First-principles data

Calculations on Cs2PbPdBr6 (Fm-3m) with r2SCAN+rVV10 yield a density of 5.16 g/cm^3, an energy above the lowest-energy combination of other phases of 33 meV atom⁻¹ and a cohesive energy Ec of 3.07 eV atom⁻¹.
With r2SCAN, we obtain for silver ruthenium fluoride (AgRuF6) (P42/mcm) a density of 4.85 g/cm^3, an energy above the lowest-energy combination of other phases of 7 meV atom⁻¹ and a cohesive energy Ec of 3.65 eV atom⁻¹.
Calculations on BePdF6 (P1) with r2SCAN yield a density of 4.15 g/cm^3, an energy above the lowest-energy combination of other phases of 24 meV atom⁻¹ and a cohesive energy Ec of 3.79 eV atom⁻¹.
Calculations on sodium lithium lutetium phosphide (NaLi2LuP2) (P-3m1) with r2SCAN yield a density of 4.41 g/cm^3 and a cohesive energy Ec of 3.59 eV atom⁻¹.
Calculations on gadolinium ruthenium germanide (Gd3Ru2Ge3) (Cmcm) with r2SCAN yield a density of 9.02 g/cm^3, an energy above the lowest-energy combination of other phases of 15 meV atom⁻¹, a cohesive energy Ec of 5.31 eV atom⁻¹ and a density of states at the Fermi level of 0.39 per eV per atom.
Calculations on thallium copper selenide (TlCuSe) (P4/nmm) with r2SCAN yield a density of 8.27 g/cm^3, an energy above the lowest-energy combination of other phases of 28 meV atom⁻¹ and a cohesive energy Ec of 3.13 eV atom⁻¹.
Calculations on Co4 P1 Si1 (P4/mmm) with r2SCAN yield a density of 7.12 g/cm^3, an energy above the lowest-energy combination of other phases of 138 meV atom⁻¹, a cohesive energy Ec of 4.74 eV atom⁻¹ and a density of states at the Fermi level of 0.72 per eV per atom.
As measured, CeN (Fm-3m) has a density of 7.89 g/cm³ (cubic, 298 K). Calculations on CeN (Fm-3m) with PBEsol yield a density of 8.24 g/cm^3 and a density of states at the Fermi level of 1.29 per eV per atom.
Experimentally, PdAl (Pm-3m) has a density of 7.812 g/cm³ (cubic, phase stable above 1128 K, X-ray). Calculations on B2 PdAl (Pm-3m) with PBE yield a density of 7.61 g/cm^3, a cohesive energy Ec of 4.44 eV atom⁻¹ and a density of states at the Fermi level of 0.32 per eV per atom.
With PBE, we obtain for the La-Fe-Co compound LaFe2Co2 (I4/mmm) a density of 7.60 g/cm^3, an energy above the lowest-energy combination of other phases of 99 meV atom⁻¹, a cohesive energy Ec of 4.80 eV atom⁻¹ and a density of states at the Fermi level of 0.71 per eV per atom.
Calculations on half-Heusler HfCoSb with r2SCAN yield a density of 10.89 g/cm^3, an energy above the lowest-energy combination of other phases of -258 meV atom⁻¹ and a cohesive energy Ec of 5.24 eV atom⁻¹.
With r2SCAN+U, we obtain for copper manganese chloride (Cu2MnCl4) (I-4) a density of 2.95 g/cm^3.
In the lab, Na2SO4 (Fddd) shows a cohesive energy of 2877.2 kJ/mol (enthalpy of atomisation at 298.15 K). In the lab, Na2SO4 (thenardite, Fddd) shows a density of 2.7 g/cm³. With PBE, we obtain for Na2SO4 (sodium sulfate) (Fd-3m) a density of 2.85 g/cm^3, an energy above the lowest-energy combination of other phases of 119 meV atom⁻¹ and a cohesive energy Ec of 4.21 eV atom⁻¹.
With r2SCAN, we obtain for Ge1 O3 Sn1 (R-3) a density of 5.15 g/cm^3, an energy above the lowest-energy combination of other phases of 1 meV atom⁻¹ and a cohesive energy Ec of 4.80 eV atom⁻¹.
Calculations on N2 Na1 Sb1 (I41/amd) with r2SCAN yield a density of 5.92 g/cm^3 and a cohesive energy Ec of 3.08 eV atom⁻¹.
Calculations on zinc cobalt tungsten oxide (ZnCoW2O8) (P2) with r2SCAN+U yield a density of 7.74 g/cm^3 and an energy above the lowest-energy combination of other phases of 59 meV atom⁻¹.
Calculations on F1 Ni2 O4 P1 (C2/m) with r2SCAN+U yield a density of 4.05 g/cm^3 and an energy above the lowest-energy combination of other phases of 54 meV atom⁻¹.
Calculations on titanium tantalum carbide (TiTa2C2) (R-3m) with r2SCAN+rVV10 yield a density of 11.72 g/cm^3, a cohesive energy Ec of 8.28 eV atom⁻¹ and a density of states at the Fermi level of 0.188 per eV per atom.
As measured, CsMo3Se3 (P63/m) has a density of 6.15 g/cm³ (X-ray density). With r2SCAN, we obtain for cesium molybdenum selenide (CsMo3Se3) (P63/m) a density of 5.92 g/cm^3 and a cohesive energy Ec of 4.47 eV atom⁻¹.
With r2SCAN, we obtain for barium indium telluride (BaIn2Te4) (I-42d) a density of 5.14 g/cm^3, an energy above the lowest-energy combination of other phases of 94 meV atom⁻¹ and a cohesive energy Ec of 3.16 eV atom⁻¹.
With r2SCAN, we obtain for La1 Na1 Ni1 O6 Rh1 (Cm) a density of 6.14 g/cm^3, an energy above the lowest-energy combination of other phases of 102 meV atom⁻¹ and a cohesive energy Ec of 4.93 eV atom⁻¹.
With PBE, we obtain for Cs3MoF6 (P-31m) a density of 3.10 g/cm^3, an energy above the lowest-energy combination of other phases of 29 meV atom⁻¹ and a cohesive energy Ec of 4.13 eV atom⁻¹.
With PBE, we obtain for gadolinium manganese chloride (Gd2MnCl) (P63/mmc) a density of 6.13 g/cm^3, an energy above the lowest-energy combination of other phases of 89 meV atom⁻¹, a cohesive energy Ec of 3.88 eV atom⁻¹ and a density of states at the Fermi level of 1.08 per eV per atom.
With r2SCAN, we obtain for Sr2CuO2Br2 (I4/mmm) a density of 5.03 g/cm^3, an energy above the lowest-energy combination of other phases of -28 meV atom⁻¹ and a cohesive energy Ec of 4.45 eV atom⁻¹.
With r2SCAN, we obtain for thorium nickel carbide (Th2NiC2) (I4/mmm) a density of 10.40 g/cm^3, an energy above the lowest-energy combination of other phases of -56 meV atom⁻¹, a cohesive energy Ec of 6.82 eV atom⁻¹ and a density of states at the Fermi level of 0.26 per eV per atom.
Calculations on Cl3 Cr1 S1 V1 (C2/c) with r2SCAN+U+rVV10 yield a density of 3.44 g/cm^3.
Calculations on NOCl (nitrosyl chloride) (Pnma) with r2SCAN+D4 yield a density of 1.89 g/cm^3 and an energy above the lowest-energy combination of other phases of 116 meV atom⁻¹.
Calculations on the Th-Re-Os compound Th2ReOs3 (R-3m) with r2SCAN yield a density of 17.57 g/cm^3, an energy above the lowest-energy combination of other phases of -21 meV atom⁻¹, a cohesive energy Ec of 7.55 eV atom⁻¹ and a density of states at the Fermi level of 0.87 per eV per atom.
With r2SCAN, we obtain for nickel vanadium oxide (Ni2VO4) (Fd-3m) a density of 5.51 g/cm^3, a cohesive energy Ec of 5.42 eV atom⁻¹ and a density of states at the Fermi level of 0.48 per eV per atom.
With r2SCAN+rVV10, we obtain for sarcopside-type nickel phosphate a density of 4.48 g/cm^3, an energy above the lowest-energy combination of other phases of -34 meV atom⁻¹ and a cohesive energy Ec of 5.36 eV atom⁻¹.
Calculations on cobalt nickel hydride (CoNiH2) (P4/mmm) (without spin polarization) with r2SCAN yield a density of 8.11 g/cm^3, a cohesive energy Ec of 3.36 eV atom⁻¹ and a density of states at the Fermi level of 1.27 per eV per atom.
With PBE, we obtain for potassium nickel chromium fluoride (KNiCrF6) (F-43m) a density of 3.52 g/cm^3, an energy above the lowest-energy combination of other phases of 29 meV atom⁻¹ and a cohesive energy Ec of 4.24 eV atom⁻¹.